amorphous In-Ga-Zn oxide (In:Ga:Zn = 1:1:2), In atom (with a share of the trapped electrons; neighbours O at 2.10, 2.20 and 2.21 Å; nearest metal In at 2.86 Å; 1.7 Å from the defect) at an O vacancy holding one H (charge -1; as H on metal; the missing O was bonded to 1 In, 1 Ga and 2 Zn; nearest metals In at 1.7 Å, In at 2.1 Å, Zn at 2.2 Å, Ga at 2.7 Å and Zn at 3.2 Å) by r2SCAN meta-GGA (remark: such values missed their lab check, which had only other elements; a learned potential made the glass; metals trap two of the electrons, and in HSE06 such forms are almost never as stable as charge +1; includes a lasting rearrangement of the glass) -> quadrupole coupling C_Q of ¹¹⁵In -255 MHz, field-gradient asymmetry η 0.41
silicon, defect pair of an interstitial Cl atom and S on a lattice site, charge 0, spin 1/2, about Cs symmetry, nucleus: Si with 1 Cl at 2.09 Å and 3 Si at 2.32 to 2.34 Å, 4.77 Å from the atom with the most spin by r2SCAN on HSE06 geometries (remark: the isotropic part lacks core polarization) -> isotropic ²⁹Si hyperfine coupling a -20.4 MHz, axial ²⁹Si hyperfine coupling b (A∥ = a + 2b) -7.10 MHz
the gas-phase dissociation Si(SiCl3)Cl2 → SiCl2 + SiCl3 by r2SCAN-D4//ωB97X-D3(BJ) (remark: not checked against measurements) -> bond dissociation energy at 0 K 1.66 eV
gas-phase dissociative electron attachment e⁻ + Si(OMe)2 → Si(OMe) + OCH3⁻ by r2SCAN-D4//ωB97X-D3(BJ) (remark: not checked against measurements) -> thermochemical threshold energy at 0 K 3.14 eV
amorphous 4:2:3 indium-gallium-zinc oxide, O atom (bonded to 2 In and 1 Zn; 3.69 Å from the defect) at interstitial H (charge -1; as a hydroxyl; nearest metals Zn at 2.7 Å, Ga at 2.7 Å, Zn at 2.7 Å, In at 2.8 Å and In at 3.0 Å) by r2SCAN meta-GGA (remark: not checked against measurements; a learned potential made the glass; metals trap two of the electrons, and in HSE06 such forms are almost never as stable as charge +1; includes a lasting rearrangement of the glass; without the cell's charged background, about 0.2 eV higher per unit of positive charge; with the core hole its sign may differ) -> initial-state O 1s binding-energy shift (relative to its element's mean in the defect-free film) -0.43 eV, initial-state O 1s binding-energy shift (relative to the same atom without the defect) -0.11 eV
gas-phase ion-pair formation e⁻ + NEt3 → CH3CH2N(CH2)CH2CH3⁺ + CH3⁻ + e⁻, parent molecule: triethylamine by B2GP-PLYP-D3(BJ)//ωB97X-D3(BJ) (remark: not checked against measurements) -> thermochemical threshold energy at 0 K 8.53 eV
4H-silicon carbide [P6₃mc, no. 186], substitutional H on the C site, substitutional site 2a, coordination number 4 with Si ligands, mean bond length at the site 1.89 Å by G0W0 from r2SCAN + r2SCAN relaxation energies (remark: the host's gap may be too narrow; not converged with the cell's size; not checked against measurements) -> transition level above valence band (+1/0) 2.16 eV, transition level above valence band (0/-1) 2.77 eV
breakdown of CHNH₂ already adsorbed on platinum (111) into NH₂* and CH* by rev-vdW-DF2 (remark: this method missed its lab check) -> activation barrier from the adsorbed reactant 1.27 eV